Computed values

We ran RPBE//rev-vdW-DF2 on an adlayer of MoCp on Mo(111) (periodic surface cell of 1.55 square nanometres) (remark: not checked against measurements; at best metastable in rev-vdW-DF2; a forced packing, past saturation; lies above a mixture of thinner and denser layers in rev-vdW-DF2) and found that its E_form per adsorbate (mean, 5.2 nm⁻², reference states Mo(s), CH4(g), H2(g)) is 7.30 eV.

We ran rev-vdW-DF2 on an adlayer of atomic O on Si-terminated C49-TiSi2(021) (axes a < c < b) (1.36 nm² cell) (remark: not checked against measurements; the surface itself rearranges; may be far too high, as forms that rebuild the surface were set aside) and found that its mean formation energy per adsorbate at 14.7 per nm², against O2(g) is -3.70 eV and its mean formation energy per adsorbate at 16.9 per nm², against O2(g) is -3.71 eV.